Simulation summary

According to r2SCAN+rVV10, C4H5DyN2O7S [#14] has an electron effective mass m* of 12.00 m₀.

According to DFT-r2SCAN, TlGa(SeO4)2 [#12] has an electron effective mass m* of 0.57 m₀.

At the r2SCAN+rVV10 level, RbBSe3 [#14] shows an electron effective mass m* of 1.70 m₀.

According to r2SCAN+rVV10, CrAsS3 [Pnma] has an electron effective mass m* of 0.54 m₀.

According to DFT-r2SCAN, Mg2PSe [Cm] has an electron effective mass m* of 0.30 m₀.

At the DFT-r2SCAN level, KAuO [#139] shows an electron effective mass m* of 0.58 m₀.

At the DFT-r2SCAN level, δ-Mg(BH4)2 shows an electron effective mass m* of 0.62 m₀.

According to DFT-r2SCAN, UO2(SeO4) [#14] has an electron effective mass m* of 43.00 m₀.

According to r2SCAN+U, CoIn2O4 [#227] has an electron effective mass m* of 0.27 m₀.

According to DFT-r2SCAN, CrCoGe [Pnma] has an electron effective mass m* of 3.70 m₀.

At the DFT-r2SCAN level, TlHgAlF6 [#74] shows an electron effective mass m* of 1.70 m₀.

At the r2SCAN+rVV10 level, Ba6TeSe5 [#12] shows an electron effective mass m* of 0.42 m₀.

According to r2SCAN+rVV10, Ca2AgBiSe4 [#10] has an electron effective mass m* of 0.30 m₀.

According to r2SCAN+rVV10, K3AcBi2S6 [C2/m] has an electron effective mass m* of 0.92 m₀.

At the r2SCAN+rVV10 level, C12H12O7 [#2] shows an electron effective mass m* of 7.30 m₀.

At the DFT-r2SCAN level, Ba2CdReO6 [#225] shows an electron effective mass m* of 2.40 m₀.